crystal  space group  system  method  remark  result
Ga2Pd5YLa  #123  Cd_{Ga} defect, 1 of 8 replaced  optB88-vdW  -  electronic density of states near the Fermi level (within about 0.4 eV) 0.520 states/eV per atom
Rb2CoSe2  Ibam  neutral Co interstitial, 30-atom cell, from the pure elements  DFT (PBEsol)  not the ground state  defect formation energy 1.6 eV
AlB2-type TiB2  #191  Pb_{Ti} defect, doped with 5.56% lead  r2SCAN meta-GGA  -  electronic density of states near the Fermi level (within about 0.4 eV) 0.168 states/eV per atom
K2Li2ThS4  C2/m  (010) surface, 8.2 Å film  HISS  -  IP 5.3 eV
Ge2S3Se  -  2D sheet  HSE12  -  calculated E_g 1.1 eV
AuCr4GeC2  #187  (11-20) surface plane, 4.3 Å slab  DFT (PBEsol)  -  electronic density of states near the Fermi level (within about 0.2 eV) 0.895 states/eV per atom; spin polarization around the Fermi energy -1.36 %; maximum local spin moment 0.850 μB
Al2BAs3  -  (010) film, about 11 Å thick (on the ordered crystal's own axes), with P for the outermost As  DFT (PBEsol)  -  calculated E_g 0.6 eV
Zn4PtHf5  #123  -  DFT-LDA  -  electronic density of states near the Fermi level (within about 0.2 eV) 0.561 states/eV per atom
Ba3SrNi2H8  Amm2  -  DFT (PBEsol)  -  formation energy from the elements -0.4 eV atom⁻¹
IrN2  #14  Hf_{Ir} defect, 1 of 16 replaced  r2SCAN+rVV10  -  ΔE_sub -2.7 eV
RbCrSe2  P-3m1  (11-20) surface, 3.8 Å film  mBEEF  -  net magnetic moment μ 0.8 μ_B/atom
YCa3  #129  (001) surface plane, 21.5 Å slab  WC  -  electronic density of states near the Fermi level (within about 0.2 eV) 1.308 states/eV per atom
RuSbAs  P21/c  (010) surface, 12.8 Å film  DFT-LDA  doubtful: it includes the strain energy of another functional's geometry  surface energy per unit area 1.6 J/m2
BiCa8SbTe4Br2  #21  -  r2SCAN+D4  doubtful: it includes the strain energy of another functional's geometry  formation energy from the elements -1.8 eV atom⁻¹
Ag3Ni5  #65  -  N12  -  formation energy from the elements 0.2 eV atom⁻¹
MgZrNi2Bi2  I-42d  (110) surface, 10.9 Å film  HSE06 hybrid DFT  -  IP 4.0 eV
SrBi2O4  C2/m  Re substituting for Bi (site 1 of 2), 1 in 8  ωB97X  -  calculated gap between the highest occupied and lowest unoccupied levels 5.746 eV
hexagonal FeBaO3  -  Ca_{Ba} defect (site 2 of 2), 1 of 6 replaced  DFT (PBEsol)  -  ΔE_sub 0.5 eV
CuNi  -  slab model of the (001) surface, thickness ~12 Å, Mn replacing the outermost Cu atoms  r2SCAN meta-GGA  -  WF 4.5 eV
Ti2SiAsTe2  #115  -  rVV10  -  electronic density of states near the Fermi level (within about 0.2 eV) 0.378 states/eV per atom; G_VRH 30.32 GPa; aggregate Young's modulus Y (VRH) 75.53 GPa; C11 150.4 GPa; C12 44.11 GPa; C13 20.95 GPa
Au4NiY5  #123  (101) surface plane, 10.3 Å slab  HISS  doubtful: it includes the strain energy of another functional's geometry  surface energy per unit area 1.2 J/m2
Y2Rh3Si  P63/mmc  (10-10) surface, 4.7 Å film  HSE06 hybrid DFT  doubtful: it includes the strain energy of another functional's geometry  surface energy per unit area 1.7 J/m2
PtSbSe  #31  -  SCAN+rVV10  -  electronic density of states near the Fermi level (within about 0.2 eV) 0.486 states/eV per atom
NiBa4SbO8  #65  neutral Ba_{i} defect, 28-site supercell, all Δμ = 0 relative to the elemental phases  r2SCAN meta-GGA  doubtful  defect formation energy 1.2 eV
ZnCuHf  #187  (11-20) surface plane, 10.7 Å slab  TASK  -  electronic density of states near the Fermi level (within about 0.2 eV) 0.699 states/eV per atom
CuSO4  #112  neutral V_{Cu} defect, 24-site supercell  HSE12  -  net μ_spin per cell 5 μB; maximum local spin moment 1.032 μB
ZnMg2N2  #139  -  HSE06 hybrid DFT  -  calculated E_g 1.4 eV
Sc6SiSe5  -  slab model of the (010) surface, thickness ≈ 12 Å, indexed as {110} in the underlying cubic cell, Y substituted for the outermost Sc  DFT-LDA  -  electronic density of states near the Fermi level (within about 0.2 eV) 0.562 states/eV per atom
Al2SrS4  #66  neutral Sr_{Al} defect, 28-site supercell  SOGGA  doubtful  net μ_spin per cell 0.500 μB; maximum local spin moment 0.126 μB
CaKSbI6  #149  -  HSE06 hybrid DFT  -  formation energy from the elements -1.2 eV atom⁻¹
Hg2SnCdSe4  #31  -  N12  doubtful: it includes the strain energy of another functional's geometry  formation energy from the elements -0.2 eV atom⁻¹
AlGaSe3  -  neutral Al_{Ga} defect in a sheet, 30-site supercell, all Δμ = 0 relative to the elemental phases  GAM  doubtful: it includes the strain energy of another functional's geometry  defect formation energy 0.6 eV